Relaxed structures from a DFT study of interstitial Mo in MgZn3Se4 (P-43m)

They can include metastable forms and reference structures, such as a clean host or a free molecule. Learned potentials proposed many of the starting structures, and made any amorphous part.

A periodic cell (Mg6MoSe24Zn18, charge +4, net moment 2 μB), relaxed in r2SCAN with forces of up to 0.11 eV/Å left:
49
Lattice="-5.7376 -5.7376 5.7376 -5.7376 5.7376 5.7376 -5.7376 0 -11.4751" pbc="T T T"
Se -7.218 1.424 -7.221
Zn -8.616 -2.613 -5.723
Mg -5.741 0.018 -5.702
Zn -8.621 2.658 -5.728
Se -9.995 -4.302 -4.288
Se -7.168 -1.457 -4.239
Se -10.019 1.424 -4.236
Zn -11.22 3.152 -3.122
Zn -8.534 0.01 -2.866
Zn -2.896 -0.018 -2.858
Zn -11.746 -2.587 -2.598
Zn -5.44 2.602 -2.589
Se -9.925 -1.51 -1.512
Se -4.289 -1.435 -1.469
Se -7.218 1.492 -1.458
Se -7.163 -4.217 -1.439
Se -15.73 -1.416 -1.403
Se -12.98 1.437 -1.434
Se -10.006 4.271 -1.416
Mo -14.357 0.033 0.006
Mg -11.184 0.017 0
Mg -5.749 -0.006 0.01
Mg -0.317 0.012 0.011
Zn -8.576 2.87 0.034
Zn -8.556 -2.865 0.056
Se -9.982 -4.27 1.444
Se -12.985 -1.411 1.421
Se -1.567 -1.516 1.531
Se -7.216 -1.438 1.48
Se -9.955 1.517 1.517
Se -4.276 1.496 1.476
Se -7.226 4.31 1.466
Zn -6.067 2.589 2.609
Zn -5.799 -2.843 2.869
Zn -8.595 -0.011 2.872
Zn -2.956 0.005 2.88
Zn -11.437 2.879 2.889
Zn -14.314 0.034 3.126
Se -7.281 -4.216 4.236
Se -4.322 -1.456 4.263
Se -10.004 -1.421 4.287
Se -7.26 1.47 4.322
Zn -8.654 -2.855 5.723
Mg -11.485 0.004 5.748
Mg -5.756 0.02 5.718
Zn -8.688 2.885 5.7
Se -7.223 -1.462 7.176
Se -10.072 1.526 7.198
Zn -8.656 0.036 8.368

A periodic cell (Mg6MoSe24Zn18, charge +2, net moment 2 μB), relaxed in r2SCAN with forces of up to 0.10 eV/Å left:
49
Lattice="-5.7376 -5.7376 5.7376 -5.7376 5.7376 5.7376 -5.7376 0 -11.4751" pbc="T T T"
Se -7.205 -1.479 -9.968
Se -7.216 1.476 -7.206
Zn -8.787 -2.698 -5.95
Zn -8.673 2.868 -5.789
Mg -5.778 0.013 -5.72
Se -9.967 -4.257 -4.301
Se -7.226 -1.557 -4.266
Se -10.025 1.469 -4.27
Zn -11.519 -2.861 -2.883
Zn -8.623 0.003 -2.892
Zn -2.832 0.051 -2.874
Zn -11.509 2.835 -2.865
Zn -5.719 2.854 -2.835
Zn -5.548 -2.71 -2.712
Se -9.941 -1.554 -1.566
Se -7.189 -4.255 -1.526
Se -7.251 1.469 -1.49
Se -4.196 -1.357 -1.376
Se -12.997 1.443 -1.372
Se -10.098 4.205 -1.403
Mg -11.389 -0.18 -0.144
Zn -8.627 -2.869 0.011
Mg -5.787 0.048 0.029
Zn -8.626 2.849 0.008
Se -12.944 -1.455 1.439
Se -7.256 -1.459 1.447
Se -10.025 -4.274 1.463
Mo -12.999 1.439 1.484
Se -10.149 1.445 1.464
Se -4.286 1.497 1.457
Se -7.261 4.265 1.456
Zn -5.786 -2.879 2.824
Zn -2.867 0.052 2.818
Zn -5.78 2.856 2.837
Zn -8.659 -0.051 2.892
Zn -14.459 -0.213 2.974
Se -4.381 -1.351 4.163
Se -7.281 1.486 4.224
Se -7.187 -4.246 4.286
Se -10.026 -1.491 4.285
Se -4.325 4.245 4.252
Zn -8.609 -2.874 5.744
Mg -11.474 -0.033 5.747
Mg -5.815 0.057 5.731
Mg -5.756 5.701 5.726
Zn -8.592 2.858 5.771
Se -7.221 -1.454 7.212
Se -10.02 1.471 7.21
Zn -8.68 -0.055 8.605

A periodic cell (Mg6MoSe24Zn18, charge +2, net moment 4 μB), relaxed in r2SCAN with forces of up to 0.13 eV/Å left:
49
Lattice="-5.7376 -5.7376 5.7376 -5.7376 5.7376 5.7376 -5.7376 0 -11.4751" pbc="T T T"
Se -7.255 -1.504 -9.911
Se -7.289 1.476 -7.141
Zn -8.949 -2.768 -5.851
Mg -5.787 0.008 -5.73
Zn -8.701 2.914 -5.736
Se -10.2 -4.306 -4.265
Se -7.227 -1.574 -4.285
Se -10.021 1.482 -4.222
Zn -11.644 -2.88 -2.856
Zn -8.609 0.001 -2.874
Zn -2.845 0.041 -2.911
Zn -11.518 2.841 -2.823
Se -9.955 -1.586 -1.603
Se -7.17 1.485 -1.559
Se -4.184 -1.4 -1.424
Se -10.086 4.174 -1.356
Se -13.009 1.445 -1.326
Mg -11.242 -0.115 -0.138
Zn -8.61 -2.878 -0.029
Mg -0.154 -0.071 -0.022
Mg -5.746 0.034 -0.02
Zn -8.479 2.862 -0.013
Se -10.018 -4.263 1.418
Se -7.204 -1.492 1.394
Se -9.88 1.428 1.421
Se -7.188 4.302 1.449
Se -12.956 -1.339 1.451
Mo -13.012 1.456 1.453
Se -4.287 1.489 1.457
Zn -5.804 -2.906 2.822
Zn -11.409 -2.825 2.848
Zn -5.76 2.86 2.849
Zn -8.524 -0.054 2.876
Zn -2.917 0.036 2.868
Zn -11.17 2.928 2.916
Zn -14.625 -0.138 2.971
Se -9.977 -1.456 4.244
Se -4.432 -1.38 4.2
Se -12.922 1.449 4.164
Se -7.246 -4.243 4.266
Se -7.229 1.495 4.261
Se -4.349 4.269 4.286
Zn -8.63 -2.855 5.745
Mg -11.43 -0.019 5.715
Mg -5.807 0.063 5.784
Zn -8.595 2.85 5.775
Se -7.266 -1.429 7.235
Se -10.02 1.472 7.217
Zn -8.705 -0.036 8.636

A periodic cell (Mg6MoSe24Zn18), relaxed in r2SCAN:
49
Lattice="-5.7376 -5.7376 5.7376 -5.7376 5.7376 5.7376 -5.7376 0 -11.4751" pbc="T T T"
Zn -8.592 0.012 -8.617
Se -7.215 1.484 -7.207
Zn -8.685 -2.79 -5.805
Mg -5.724 0.029 -5.751
Zn -8.607 2.908 -5.748
Se -10.067 -4.289 -4.274
Se -7.185 -1.403 -4.279
Se -10.008 1.495 -4.28
Se -12.944 4.249 -4.246
Zn -11.488 -2.875 -2.888
Zn -8.583 0.034 -2.899
Zn -2.854 0.011 -2.879
Zn -5.67 -2.792 -2.781
Zn -14.346 -0.022 -2.843
Zn -11.491 2.836 -2.844
Se -9.913 -1.54 -1.567
Se -7.201 1.496 -1.478
Se -7.192 -4.287 -1.403
Se -4.231 -1.446 -1.435
Se -12.909 1.404 -1.428
Se -10.026 4.234 -1.446
Mg -11.345 -0.128 -0.137
Zn -8.595 -2.878 0.009
Mg -5.756 0.011 -0.005
Zn -8.627 2.835 0.015
Se -12.888 -1.425 1.409
Se -10.051 1.403 1.424
Se -10.006 -4.258 1.481
Se -7.211 -1.462 1.469
Mo -12.953 1.483 1.479
Se -4.271 1.466 1.465
Se -7.227 4.247 1.474
Zn -5.753 -2.878 2.852
Zn -11.467 -2.83 2.864
Zn -14.414 -0.077 2.939
Zn -8.644 -0.024 2.865
Zn -5.752 2.852 2.864
Se -4.297 -1.442 4.235
Se -7.198 -4.272 4.272
Se -10.001 -1.479 4.289
Se -7.232 1.461 4.259
Se -4.291 4.255 4.255
Zn -8.598 -2.879 5.741
Mg -5.747 0.016 5.743
Mg -5.745 5.706 5.735
Mg -11.465 -0.028 5.761
Zn -8.594 2.851 5.763
Se -7.213 -1.46 7.202
Se -9.999 1.46 7.227

A periodic cell (Mg6MoSe24Zn18, net moment 4 μB), relaxed in r2SCAN with forces of up to 0.17 eV/Å left:
49
Lattice="-5.7376 -5.7376 5.7376 -5.7376 5.7376 5.7376 -5.7376 0 -11.4751" pbc="T T T"
Se -7.211 1.392 -7.292
Zn -8.616 -2.764 -5.82
Zn -8.582 2.763 -5.809
Mg -11.465 -0.019 -5.723
Mg -5.743 0.004 -5.746
Se -10.352 -3.943 -4.552
Se -7.183 -1.492 -4.294
Se -9.979 1.462 -4.285
Zn -8.542 -0.001 -2.923
Zn -2.909 -0.039 -2.893
Zn -11.374 2.946 -2.917
Zn -11.549 -2.778 -2.778
Zn -5.655 2.788 -2.771
Se -9.911 -1.471 -1.532
Se -4.286 -1.492 -1.472
Se -12.895 1.5 -1.505
Se -7.214 1.461 -1.452
Se -7.185 -4.232 -1.356
Se -9.992 4.237 -1.388
Mg -11.321 0.013 -0.073
Mg -0.141 0.009 -0.087
Mg -5.741 -0.015 -0.01
Zn -8.599 2.849 0.049
Zn -8.611 -2.85 0.056
Mo -14.326 0.028 0.537
Se -12.598 -1.782 1.194
Se -4.276 1.485 1.423
Se -9.999 -4.302 1.464
Se -7.215 -1.438 1.486
Se -9.994 1.462 1.507
Se -7.201 4.255 1.488
Zn -2.885 -0.01 2.769
Zn -5.783 2.798 2.845
Zn -5.767 -2.856 2.874
Zn -8.606 -0.007 2.892
Zn -11.509 2.826 2.885
Zn -14.314 0.011 3.005
Se -7.293 -4.25 4.196
Se -4.284 -1.403 4.185
Se -10.008 -1.447 4.298
Se -7.212 1.448 4.298
Se -4.296 4.245 4.253
Zn -8.592 -2.844 5.737
Zn -8.631 2.848 5.733
Mg -11.473 0 5.783
Se -7.252 -1.418 7.229
Se -10.026 1.488 7.233
Se -7.208 4.237 7.174
Zn -8.634 0.032 8.616

A periodic cell (Mg6MoSe24Zn18, charge -2, net moment 2 μB), relaxed in r2SCAN with forces of up to 0.12 eV/Å left:
49
Lattice="-5.7376 -5.7376 5.7376 -5.7376 5.7376 5.7376 -5.7376 0 -11.4751" pbc="T T T"
Se -7.201 -1.41 -9.933
Se -9.962 -1.365 -7.202
Se -7.185 1.503 -7.237
Zn -8.618 2.87 -5.811
Zn -8.563 -2.771 -5.731
Mg -5.745 -0.047 -5.747
Se -10.207 -4.104 -4.48
Se -10.102 1.612 -4.346
Se -7.304 -1.301 -4.243
Se -4.332 1.313 -4.105
Zn -11.533 -2.759 -2.911
Zn -8.642 0.285 -2.94
Zn -14.334 0.069 -2.839
Zn -11.538 2.86 -2.819
Zn -5.718 2.862 -2.835
Mo -8.439 -3.28 -2.717
Zn -2.745 0.023 -2.733
Se -10.012 -1.303 -1.667
Se -4.128 -1.412 -1.488
Se -12.93 1.46 -1.395
Se -7.15 1.488 -1.405
Se -10.022 4.152 -1.436
Se -6.632 -3.44 -0.882
Zn -9.149 -4.03 -0.508
Mg -5.757 -0.2 -0.004
Mg -11.424 -0.094 0.006
Zn -8.563 2.876 0.034
Se -12.923 -1.605 1.427
Se -9.821 1.308 1.415
Se -4.317 1.472 1.414
Se -7.165 4.346 1.442
Se -7.248 -1.422 1.612
Zn -11.965 1.705 2.318
Zn -2.895 0.098 2.846
Zn -5.729 2.893 2.815
Zn -5.714 -2.719 2.872
Zn -14.214 -0.034 2.968
Zn -8.458 0.016 3.015
Se -7.154 -4.148 4.306
Se -10.062 -1.384 4.294
Se -7.165 1.597 4.339
Zn -8.677 -2.832 5.725
Mg -5.752 0.028 5.725
Mg -5.804 5.703 5.693
Mg -11.452 0.182 5.774
Zn -8.629 2.992 5.774
Se -7.291 -1.388 7.166
Se -9.934 1.556 7.308
Se -10.01 -1.433 9.971

A periodic cell (Mg6MoSe24Zn18, charge -4), relaxed in r2SCAN with forces of up to 0.23 eV/Å left:
49
Lattice="-5.7376 -5.7376 5.7376 -5.7376 5.7376 5.7376 -5.7376 0 -11.4751" pbc="T T T"
Mg -5.832 0.001 -11.348
Se -7.344 1.486 -7.259
Se -10.024 -1.512 -7.056
Mg -4.77 0.919 -6.71
Zn -8.715 2.747 -5.681
Mg -11.48 -0.032 -5.648
Zn -7.802 -3.177 -4.964
Se -6.718 -0.928 -4.783
Se -10.513 -3.89 -4.366
Se -10.041 1.417 -4.22
Zn -6.113 -2.818 -3.051
Zn -12.187 -2.687 -3.087
Zn -5.743 2.715 -3.001
Zn -2.968 -0.026 -2.863
Zn -11.442 2.836 -2.877
Zn -14.496 0.141 -2.693
Mo -8.756 -3.195 -2.574
Zn -7.745 -0.821 -2.523
Se -10.485 -1.418 -1.933
Se -9.865 4.227 -1.632
Se -4.319 -1.522 -1.479
Se -7.172 1.417 -1.486
Se -12.947 1.497 -1.409
Zn -8.28 -2.702 -0.142
Mg -11.443 -0.08 -0.076
Zn -8.675 2.81 -0.075
Mg -5.747 -0.033 0.003
Se -12.891 -1.602 1.347
Se -9.796 -4.164 1.439
Se -10.044 1.439 1.429
Se -1.569 -1.5 1.537
Se -4.337 1.449 1.524
Se -7.185 -1.356 1.612
Se -7.281 4.145 1.551
Zn -14.061 0.099 2.695
Zn -8.71 0.049 2.916
Zn -5.799 -2.746 3.044
Zn -3.006 -0.085 2.994
Zn -5.819 2.818 2.963
Se -10.098 -1.549 4.203
Se -7.27 -4.316 4.302
Se -7.276 1.447 4.364
Se -4.369 4.284 4.356
Se -12.517 1.234 4.504
Zn -8.766 -2.953 5.662
Zn -8.71 2.866 5.786
Mg -11.358 -0.232 5.989
Se -7.702 -1.2 7
Se -10.127 1.549 7.347

A periodic cell (Mg6MoSe24Zn18, charge -4, net moment 2 μB), relaxed in r2SCAN with forces of up to 0.15 eV/Å left:
49
Lattice="-5.7376 -5.7376 5.7376 -5.7376 5.7376 5.7376 -5.7376 0 -11.4751" pbc="T T T"
Mg -5.817 -0.008 -11.344
Se -7.334 1.583 -7.363
Se -9.976 -1.471 -7.063
Mg -5.08 0.635 -6.396
Mg -11.467 -0.006 -5.673
Zn -8.707 2.79 -5.743
Zn -7.899 -3.053 -4.961
Se -6.716 -0.823 -4.859
Se -10.439 -3.892 -4.446
Se -10.027 1.466 -4.277
Zn -6.168 -2.777 -3.089
Zn -12.035 -2.642 -3.15
Zn -5.769 2.701 -2.95
Zn -11.463 2.79 -2.871
Zn -2.95 -0.042 -2.83
Zn -14.469 0.159 -2.702
Zn -7.81 -0.853 -2.587
Mo -8.727 -3.323 -2.458
Se -10.405 -1.279 -2.027
Se -9.863 4.168 -1.632
Se -4.325 -1.539 -1.48
Se -7.207 1.373 -1.487
Se -12.96 1.503 -1.368
Zn -8.333 -2.702 -0.053
Mg -11.419 -0.093 -0.101
Zn -8.682 2.757 -0.058
Mg -5.753 -0.048 -0.005
Se -12.857 -1.621 1.329
Se -9.787 -4.155 1.515
Se -1.554 -1.503 1.538
Se -10.08 1.439 1.455
Se -4.338 1.46 1.485
Se -7.287 4.145 1.535
Se -7.171 -1.351 1.639
Zn -14.097 -0.022 2.722
Zn -8.718 0.051 2.92
Zn -5.806 2.828 2.936
Zn -2.985 -0.044 2.953
Zn -5.763 -2.732 3.072
Se -10.097 -1.546 4.218
Se -7.246 -4.313 4.307
Se -7.269 1.463 4.341
Se -4.369 4.309 4.319
Se -12.561 1.178 4.524
Zn -8.735 -2.937 5.659
Zn -8.688 2.877 5.781
Mg -11.33 -0.227 6.012
Se -7.664 -1.189 6.998
Se -10.111 1.568 7.346

A periodic cell (Mg6MoSe24Zn18, charge +6), relaxed in r2SCAN with forces of up to 0.14 eV/Å left:
49
Lattice="-5.7376 -5.7376 5.7376 -5.7376 5.7376 5.7376 -5.7376 0 -11.4751" pbc="T T T"
Se -7.188 1.397 -7.261
Zn -8.609 -2.48 -5.738
Mg -5.723 0.022 -5.697
Zn -8.603 2.518 -5.746
Se -9.925 -4.386 -4.372
Se -7.133 -1.475 -4.234
Se -10.015 1.396 -4.223
Zn -11.158 3.194 -3.188
Zn -8.498 -0.006 -2.861
Zn -2.908 -0.032 -2.877
Zn -11.781 -2.544 -2.559
Zn -5.347 2.543 -2.547
Se -9.894 -1.557 -1.555
Se -7.122 -4.196 -1.453
Se -4.279 -1.433 -1.47
Se -7.204 1.507 -1.489
Se -15.67 -1.397 -1.39
Se -13.03 1.364 -1.377
Se -10.018 4.247 -1.417
Mg -0.432 -0.052 -0.023
Mo -14.344 -0.019 -0.005
Mg -11.05 -0.041 0.013
Mg -5.74 0.002 -0.004
Zn -8.543 2.868 0.026
Zn -8.522 -2.863 0.064
Se -9.96 -4.265 1.419
Se -13.022 -1.392 1.386
Se -7.195 -1.43 1.467
Se -9.919 1.516 1.512
Se -4.265 1.506 1.474
Se -7.226 4.317 1.458
Se -1.582 -1.563 1.558
Zn -6.114 2.548 2.54
Zn -5.832 -2.858 2.854
Zn -8.568 -0.031 2.874
Zn -2.975 0.001 2.857
Zn -11.377 2.877 2.877
Zn -14.303 0.029 3.261
Se -7.287 -4.224 4.217
Se -4.34 -1.472 4.229
Se -9.985 -1.421 4.278
Se -7.245 1.476 4.309
Zn -8.659 -2.869 5.701
Mg -11.476 -0.021 5.735
Mg -5.751 0.023 5.693
Zn -8.688 2.87 5.668
Se -7.192 -1.492 7.151
Se -10.089 1.54 7.187
Zn -8.65 0.021 8.21

A periodic cell (Mg6MoSe24Zn18, charge -3, net moment 1 μB), relaxed in r2SCAN with forces of up to 0.17 eV/Å left:
49
Lattice="-5.7376 -5.7376 5.7376 -5.7376 5.7376 5.7376 -5.7376 0 -11.4751" pbc="T T T"
Se -7.255 -1.449 -9.939
Se -7.239 1.482 -7.222
Se -9.843 -1.474 -7.063
Zn -8.616 2.901 -5.819
Mg -11.432 -0.05 -5.702
Mg -5.805 -0.024 -5.738
Zn -8.347 -3.032 -5.511
Se -10.318 -4.36 -4.622
Se -10.077 1.631 -4.348
Se -12.886 -1.505 -4.205
Se -4.322 1.424 -4.215
Se -7.187 -1.152 -4.052
Mo -8.653 -3.131 -2.942
Zn -8.582 0.427 -2.866
Zn -2.824 0.061 -2.808
Zn -11.517 2.89 -2.843
Zn -11.258 -3.006 -2.725
Se -4.136 -1.412 -1.505
Se -9.852 -1.151 -1.535
Se -12.897 1.424 -1.488
Se -10.03 4.21 -1.439
Se -7.092 1.625 -1.343
Se -6.733 -3.484 -0.945
Zn -9.227 -3.973 -0.704
Mg -5.765 -0.183 -0.037
Mg -11.435 -0.054 -0.004
Zn -8.619 2.905 0.071
Se -12.946 -1.543 1.439
Se -4.307 1.441 1.423
Se -9.912 1.378 1.489
Se -7.183 4.347 1.461
Se -7.174 -1.401 1.644
Zn -12.13 1.778 2.304
Zn -14.383 0.077 2.796
Zn -5.741 2.848 2.81
Zn -11.417 -2.798 2.894
Zn -5.638 -2.693 2.948
Zn -2.94 0.035 2.897
Zn -8.469 0.029 2.994
Se -7.209 -4.144 4.24
Se -10.009 -1.372 4.341
Se -7.138 1.546 4.374
Mg -5.946 5.594 5.565
Mg -11.508 0.185 5.738
Zn -8.6 -2.836 5.798
Zn -8.652 2.961 5.756
Se -9.963 1.523 7.283
Zn -8.563 0.015 8.551
Se -10.014 -1.459 9.914

A periodic cell (Mg6MoSe24Zn18, charge -1, net moment 3 μB), relaxed in r2SCAN with forces of up to 0.13 eV/Å left:
49
Lattice="-5.7376 -5.7376 5.7376 -5.7376 5.7376 5.7376 -5.7376 0 -11.4751" pbc="T T T"
Se -7.21 -1.448 -9.967
Se -7.197 1.449 -7.246
Zn -8.636 -2.717 -5.8
Mg -5.684 -0.009 -5.762
Zn -8.662 2.778 -5.809
Se -10.206 -4.083 -4.491
Se -7.268 -1.36 -4.288
Se -10.098 1.517 -4.282
Se -4.249 1.421 -4.217
Zn -11.586 -2.823 -2.917
Zn -8.606 0.147 -2.929
Zn -2.783 0.027 -2.777
Zn -14.354 0.064 -2.81
Zn -5.703 2.778 -2.83
Zn -11.505 2.891 -2.812
Mo -8.502 -3.412 -2.617
Se -10.033 -1.412 -1.543
Se -4.175 -1.427 -1.546
Se -9.982 4.24 -1.488
Se -7.186 1.449 -1.425
Se -12.951 1.496 -1.404
Se -6.624 -3.619 -0.905
Mg -5.703 -0.137 -0.052
Mg -11.521 -0.08 0.009
Zn -8.588 2.907 -0.026
Zn -8.653 -2.837 0.175
Se -12.889 -1.72 1.373
Se -9.875 1.331 1.358
Se -4.314 1.475 1.417
Se -7.199 4.279 1.469
Se -7.243 -1.355 1.597
Zn -12.014 1.825 2.219
Zn -14.055 -0.12 2.81
Zn -2.887 0.065 2.804
Zn -5.753 2.858 2.841
Zn -5.732 -2.805 2.852
Zn -8.594 0.043 3.007
Se -4.295 -1.35 4.208
Se -7.169 -4.177 4.289
Se -10.066 -1.439 4.289
Se -7.211 1.543 4.325
Se -4.28 4.265 4.254
Zn -8.65 -2.844 5.737
Mg -5.782 0.01 5.739
Zn -8.657 2.983 5.734
Mg -5.8 5.694 5.7
Mg -11.456 0.039 5.831
Se -7.298 -1.397 7.205
Se -9.95 1.521 7.283

A periodic cell (Mg6MoSe24Zn18, charge +1, net moment 1 μB), relaxed in r2SCAN with forces of up to 0.11 eV/Å left:
49
Lattice="-5.7376 -5.7376 5.7376 -5.7376 5.7376 5.7376 -5.7376 0 -11.4751" pbc="T T T"
Se -7.228 -1.488 -9.973
Se -7.237 1.489 -7.202
Zn -8.709 -2.767 -5.84
Zn -8.658 2.895 -5.761
Mg -5.762 0.039 -5.734
Se -10.038 1.49 -4.28
Se -10.056 -4.305 -4.241
Se -7.193 -1.436 -4.231
Zn -11.524 -2.856 -2.884
Zn -8.627 0.049 -2.888
Zn -2.84 0.042 -2.881
Zn -11.521 2.833 -2.859
Zn -5.605 -2.686 -2.778
Se -9.941 -1.534 -1.563
Se -7.199 -4.278 -1.547
Se -7.235 1.494 -1.478
Se -4.204 -1.388 -1.399
Se -12.961 1.395 -1.444
Se -10.093 4.199 -1.4
Mg -11.39 -0.144 -0.141
Zn -8.6 -2.888 -0.028
Mg -5.777 0.035 0.011
Zn -8.642 2.834 0.031
Se -7.238 -1.472 1.445
Se -12.94 -1.431 1.441
Se -10.007 -4.259 1.459
Se -10.122 1.432 1.468
Mo -13.002 1.479 1.467
Se -4.283 1.477 1.467
Se -7.25 4.264 1.454
Zn -5.769 -2.874 2.843
Zn -5.777 2.853 2.842
Zn -11.466 -2.86 2.873
Zn -14.513 -0.186 2.928
Zn -8.66 -0.049 2.868
Zn -2.88 0.02 2.857
Se -4.328 -1.425 4.234
Se -7.268 1.471 4.231
Se -7.197 -4.253 4.282
Se -10.02 -1.493 4.281
Se -4.33 4.251 4.256
Zn -8.611 -2.876 5.746
Mg -11.492 -0.026 5.716
Mg -5.791 0.035 5.728
Mg -5.771 5.702 5.74
Zn -8.604 2.843 5.768
Se -7.229 -1.454 7.202
Se -10.039 1.459 7.202
Zn -8.677 -0.05 8.601

A periodic cell (Mg6MoSe24Zn18, charge +1, net moment 3 μB), relaxed in r2SCAN with forces of up to 0.14 eV/Å left:
49
Lattice="-5.7376 -5.7376 5.7376 -5.7376 5.7376 5.7376 -5.7376 0 -11.4751" pbc="T T T"
Se -7.249 -1.512 -9.926
Se -7.292 1.478 -7.128
Zn -8.876 -2.721 -5.984
Mg -11.507 0.047 -5.68
Mg -5.781 0.01 -5.714
Zn -8.688 2.918 -5.719
Se -7.144 -1.503 -4.189
Se -10.003 1.478 -4.22
Se -10.259 -4.43 -4.098
Zn -2.867 0.027 -2.904
Zn -11.611 -2.858 -2.803
Zn -8.596 -0.002 -2.847
Zn -11.507 2.83 -2.82
Se -7.235 -4.269 -1.596
Se -9.99 -1.521 -1.53
Se -7.154 1.503 -1.54
Se -4.194 -1.453 -1.449
Se -12.932 1.359 -1.432
Se -10.088 4.121 -1.293
Zn -8.613 -2.88 -0.047
Mg -0.12 -0.07 -0.003
Mg -11.289 -0.027 -0.042
Mg -5.727 0.01 -0.048
Zn -8.472 2.825 0.039
Mo -13.345 1.575 1.322
Se -10.022 -4.241 1.433
Se -7.199 -1.49 1.388
Se -13.011 -1.314 1.441
Se -4.286 1.491 1.432
Se -7.172 4.32 1.446
Se -9.841 1.415 1.477
Zn -5.801 -2.919 2.789
Zn -11.45 -2.782 2.822
Zn -2.884 0.064 2.836
Zn -5.747 2.869 2.842
Zn -8.495 -0.054 2.895
Zn -11.244 2.874 2.853
Zn -14.59 -0.192 3.061
Se -4.431 -1.358 4.139
Se -9.982 -1.45 4.241
Se -7.225 -4.262 4.257
Se -7.188 1.489 4.277
Se -4.333 4.27 4.275
Zn -8.622 -2.866 5.716
Mg -11.464 0.021 5.667
Zn -8.588 2.851 5.765
Se -7.242 -1.467 7.207
Se -10.013 1.453 7.194
Zn -8.669 -0.054 8.61

A periodic cell (Mg6MoSe24Zn18, charge +3, net moment 3 μB), relaxed in r2SCAN with forces of up to 0.12 eV/Å left:
49
Lattice="-5.7376 -5.7376 5.7376 -5.7376 5.7376 5.7376 -5.7376 0 -11.4751" pbc="T T T"
Se -7.213 -1.481 -9.951
Se -7.222 1.486 -7.194
Zn -8.829 -2.699 -5.96
Zn -8.685 2.887 -5.796
Mg -5.773 0.036 -5.723
Se -9.941 -4.302 -4.287
Se -7.217 -1.58 -4.281
Se -10.018 1.481 -4.274
Zn -11.548 -2.863 -2.882
Zn -8.625 0.04 -2.892
Zn -2.833 0.057 -2.866
Zn -11.511 2.835 -2.876
Zn -5.522 -2.705 -2.688
Se -9.895 -1.596 -1.616
Se -7.239 1.491 -1.511
Se -4.188 -1.351 -1.363
Se -10.136 4.168 -1.364
Se -12.999 1.428 -1.339
Mg -11.307 -0.21 -0.218
Zn -8.629 -2.881 0.024
Mg -5.783 0.061 0.026
Zn -8.607 2.856 0.008
Se -7.257 -1.462 1.428
Se -10.032 -4.263 1.468
Se -12.96 -1.349 1.451
Se -10.169 1.431 1.458
Mo -12.962 1.45 1.458
Se -4.283 1.5 1.457
Se -7.27 4.267 1.46
Zn -5.796 -2.883 2.819
Zn -2.879 0.058 2.825
Zn -5.782 2.85 2.83
Zn -11.437 -2.846 2.906
Zn -8.636 -0.069 2.909
Zn -14.533 -0.222 3.043
Se -4.399 -1.348 4.158
Se -12.929 1.435 4.177
Se -7.286 1.492 4.215
Se -4.337 4.242 4.25
Se -7.189 -4.242 4.289
Se -10.012 -1.485 4.295
Zn -8.605 -2.878 5.749
Mg -5.82 0.071 5.725
Mg -5.781 5.681 5.713
Mg -11.451 -0.051 5.773
Zn -8.585 2.854 5.774
Se -7.212 -1.449 7.211
Se -10.014 1.476 7.216
Zn -8.706 -0.078 8.59

A periodic cell (Mg6MoSe24Zn18, charge +5, net moment 1 μB), relaxed in r2SCAN with forces of up to 0.11 eV/Å left:
49
Lattice="-5.7376 -5.7376 5.7376 -5.7376 5.7376 5.7376 -5.7376 0 -11.4751" pbc="T T T"
Se -7.21 1.416 -7.233
Zn -8.616 -2.545 -5.725
Mg -5.733 0.026 -5.694
Zn -8.617 2.594 -5.73
Se -9.947 -4.331 -4.321
Se -7.157 -1.456 -4.235
Se -10.03 1.422 -4.226
Zn -11.198 3.191 -3.152
Zn -8.524 0.012 -2.862
Zn -2.901 -0.023 -2.855
Zn -11.777 -2.548 -2.561
Zn -5.392 2.571 -2.563
Se -9.915 -1.524 -1.526
Se -4.29 -1.428 -1.463
Se -7.215 1.504 -1.469
Se -7.142 -4.204 -1.441
Se -15.705 -1.402 -1.388
Se -13.025 1.409 -1.399
Se -10.012 4.269 -1.416
Mo -14.354 0.007 0.008
Mg -11.139 0.005 0.004
Mg -5.753 -0.001 0.009
Mg -0.359 0.004 0.015
Zn -8.566 2.869 0.039
Zn -8.545 -2.863 0.063
Se -9.97 -4.269 1.438
Se -13.01 -1.401 1.411
Se -1.579 -1.53 1.542
Se -7.216 -1.432 1.481
Se -9.95 1.522 1.519
Se -4.272 1.495 1.479
Se -7.231 4.314 1.468
Zn -6.086 2.57 2.571
Zn -5.829 -2.848 2.87
Zn -8.59 -0.011 2.874
Zn -2.97 -0.003 2.875
Zn -11.413 2.891 2.888
Zn -14.307 0.041 3.193
Se -7.292 -4.216 4.242
Se -4.341 -1.461 4.259
Se -10.003 -1.415 4.285
Se -7.257 1.482 4.315
Zn -8.67 -2.854 5.718
Mg -11.486 -0.007 5.75
Mg -5.767 0.028 5.712
Zn -8.693 2.885 5.686
Se -7.222 -1.465 7.176
Se -10.09 1.539 7.199
Zn -8.67 0.037 8.305
